Calculated properties

Mn2OsSi [F-43m]
functional: DFT (r2SCAN)
remark: not the ground state; doubtful: the run may have ended in a false, metastable or unconverged electronic or spin state
electronic density of states near the Fermi level (within about 0.2 eV): 0.590 states/eV per atom
mean Fermi velocity ⟨vF⟩: 3.202 10⁵ m/s
degree of spin polarisation around EF: -41.75 %
largest single-site spin moment (m_max): 3.819 μB

MgHfF6 [Fm-3m]
functional: DFT (PBEsol)
K0: 79 GPa

tetragonal Ga₇NP₆ [I4̄m2]
functional: GFN1-xTB (tight binding)
min. optical phonon freq. at Γ (imag. as negative): 53.90 cm^-1

tetragonal SrCa₂Cd [P4mm]
functional: PET-OMat-S (machine-learned potential)
stiffness matrix element C44: 15.25 GPa
Poisson's ratio νH in the Hill approximation: 0.251
aggregate compressional wave velocity VP: 3.260 km s⁻¹
polycrystalline transverse sound velocity: 1.880 km s⁻¹
Debye temperature (elastic): 184.7 K

InGa3Sb4 [I-42m]
functional: PBE0
theoretical bandgap: 1.1 eV
observed: Ga0.75In0.25Sb (alloy, F-43m): band gap = 0.5 eV (polycrystal, 300 K, electrical and optical)

tetragonal Rb₃TlCl₄ [I4/mmm]
functional: HSE06+BSE
binding energy of the lowest zero-momentum exciton: 1.060 eV
energy of the first bright exciton: 3.724 eV
refractive index at λ = 589 nm from the Bethe–Salpeter equation: 1.910

hexagonal Ta₂CSb [P6₃/mmc]
functional: mBEEF
enthalpy of formation: -0.3 eV per atom

rhombohedral W₃C₂ [R3̄c]
functional: hybrid DFT (HSE06)
theoretical bandgap: 0.0 eV

Sn2GeC5 [P3m1]
functional: r2SCAN-L
enthalpy of formation: 1.1 eV per atom

monoclinic KTlTeSe₄ [Cm], (001) plane strained biaxially by +0.8%
functional: DFT (r2SCAN)
min. optical phonon freq. at Γ (imag. as negative): 30.84 cm^-1

MnFeIrSn [Pmmm]
functional: MS-B86bl
net magnetic moment μ: 1.5 Bohr magnetons per atom

rhombohedral MgBe₃S₂Te₂ [R3m]
functional: DFT (r2SCAN)
min. optical phonon freq. at Γ (imag. as negative): 37.85 cm^-1